DFT results

wurtzite GaN, vacancy–Sc defect pair (V(Ga)–Sc(Ga)), charge -1, spin 1, about Cs symmetry, nucleus: Sc with 4 N at 1.97 to 2.16 Å, part of the defect, 4.56 Å from the atom with the most spin by r2SCAN on HSE06 geometries => spin-up minus spin-down electron count in the atom's Voronoi cell 0.005 electrons
HfO2 (Pbcn, SG 60) with tin at 6.25% of cation sites, clamped to the polar phase's (111) plane at +2% biaxial strain, in its own lowest orientation, one quasi-random Hf30Sn2O64 cell by DFT-PBEsol (remark: not checked against measurements) => shortest lattice parameter of the pseudocubic cell 4.991 Å, intermediate-length cell edge in the pseudocubic setting 5.175 Å, longest pseudocubic lattice parameter 5.543 Å
zinc-blende SiGe, Cd substituting for Si (Cd(Si)), an ordered alloy, charge 0, spin 1, about C3v symmetry, nucleus: Si with 4 Ge at 2.40 Å, 5.96 Å from the atom with the most spin, mean of 6 alike by PBEsol on HSE06 geometries (remark: the ground state is unsure; probably depends on the cell's size) => spin-up minus spin-down electron count in the atom's Voronoi cell 0.017 electrons
beta-Si3N4 in P63/m, Ge on Si's site next to interstitial H, net spin 1 μB at charge 0 and 0 μB at charge -1 by HISS (remark: it has rearranged away from the named sites; one charge is never the lowest (negative U); such barriers missed their lab check, and real ones can be far lower) => classical activation energy for electron capture at charge 0, from the CC diagram 1.10 eV, electron capture barrier from Marcus theory (initial charge state 0) 1.27 eV, classical hole trapping barrier from configuration-coordinate potential energy curves, defect charge -1 before capture 1.01 eV, Marcus barrier height for hole trapping at the defect with charge -1 0.62 eV
pristine GaP(110) surface, etch step CF4(g) → CF3 (near the surface, with no covalent bond to it) + F (on 1 Ga) (CF4 breaking its C-F bond), 1.25 nm² cell by HSE06-D3(BJ)//r2SCAN+rVV10 (remark: not checked against measurements) => E_ads before reaction (negative = bound) -0.18 eV, ΔE_rxn for the same dissociation from isolated reactants to the lowest-energy product located (not necessarily the bonding shown in the equation) -0.51 eV
clean m-HfO2(001), surface O atom (bonded to 2 Hf, and to Ta of the adsorbate; 0.2 Å above the adsorbate-free surface's top heavy atom; one of 2 alike) beside reacted TaCl5 (split into Cl4Ta (on Hf and O) and Cl (on Hf)), coverage 0.95 per nm² by r2SCAN on r2SCAN+rVV10 geometries (remark: the surface is metastable, as it has a lower form; other products may be lower) => atoms-in-molecules (AIM) charge on O in the ground state -1.27 e, net Bader charge of the core-ionized oxygen atom, core-hole charge included -0.79 e
dissociation of adsorbed N2 into 2 N adatoms on Ir(211) with NH preadsorbed at 9.1 nm⁻², 1.09 nm² cell by harmonic transition-state theory on RPBE//rev-vdW-DF2 (remark: the layer rearranges into a higher form than its reference, and a lower one may exist; the barrier may be too high, as the path starts above the reactants' lowest state; the reactant is unbound in this method, so this means little) => log10 of the rate constant of the forward reaction in s⁻¹ at 200 °C -20.3, log10 of the rate constant of the forward reaction in s⁻¹ at 300 °C -14.7, log10 of the rate constant of the forward reaction in s⁻¹ at 400 °C -10.8
Si–H oxidation reaction between SiH2(OH)-H and H2O2 in water, 3 further explicit waters, etchant at 1 mol/L, multistep oxidation by r2SCAN-D4/SMD//B3LYP-D4 (remark: this method missed its lab check; in ωB97M-V/SMD it lies below a neighboring minimum, so is no barrier from that side) => G(TS1) − ΣG(isolated reactants) at 25 °C (Si–O bond formation and 2 H transfers) 57.4 kJ/mol
amorphous SiO_x (x = 1.75) in a supercell of composition Si40O70, reaction Si-Si + NH3 → Si-NH2 + H-Si of one molecule with one Si-Si bond, at one 2.3 Å bond picked for a low product, with the attacked Si bonded to 3 O and 1 Si, and the leaving Si to 3 O and 1 Si at angles of 110°, 110° and 111° to the bond by PBE0-D3(BJ) on r2SCAN+rVV10 geometries (remark: barely checked against measurements; the glass is a bond-switching model; other bonds change too; probably about 0.2 eV too low, to judge by coupled cluster on molecules) => transition-state energy relative to the gas-phase molecule and pristine glass 2.34 eV, activation energy E_a from the lowest-energy pre-reaction state at the bond 2.43 eV
InGaZnO4:Se (R3m, 11.1% substitution on the Ga site, [Se] = 1.4×10²¹ cm⁻³), crystal with Ga and Zn in separate layers, periodic array of neutral dopants, at the undoped r2SCAN lattice, site symmetry m, no spin-orbit coupling by LAK on r2SCAN geometries (remark: not checked against measurements; another form is close in energy, and other methods may prefer it) => calculated centroid of the second-lowest minority-spin impurity band in the band gap, measured from the valence band maximum 2.26 eV, calculated lowest energy of the second-lowest minority-spin intragap impurity band above the VB edge 2.20 eV, calculated top of the second-lowest in-gap impurity band (minority spin) vs. VBM 2.28 eV, band filling of the second-lowest minority-channel impurity band inside the gap 0.0 %, Se character of the second-lowest minority-spin in-gap impurity band 52 %, share of the second-lowest minority-spin intragap impurity band carried by the host atoms adjacent to the Se dopant 30 %
the reaction Rh(CH2CHCH2)3* → Rh(CH2CHCH2)2* + CH2CHCH2* on Rh(100) by rev-vdW-DF2 (remark: the path may not begin at the reactant's pose; it probably has a faster way to split; the saddle is mainly another motion than the bond's breaking) => Rh–C distance in the transition state, breaking bond 2.43 Å, magnitude of the imaginary frequency at the transition state in the rigid-slab approximation 80 cm⁻¹, total net Bader charge of the adsorbed species in the TS geometry -0.46 e, zero-point energy correction to the forward activation energy -0.08 eV
wurtzite AlN, Zr–Y defect pair (Zr(Al)–Y(Al)), charge 0, spin 1/2, about Cs symmetry, nucleus: N with 2 Al at 1.82 Å, 1 Zr at 2.14 Å and 1 Y at 2.17 Å, 2.14 Å from the atom with the most spin by PBEsol on HSE06 geometries => ¹⁴N isotropic hyperfine coupling constant -2.12 MHz, ¹⁴N anisotropic hyperfine constant b (A∥ = a + 2b) 2.17 MHz, ¹⁴N NQCC -1.10 MHz, spin-up minus spin-down electron count in the atom's Voronoi cell 0.075 electrons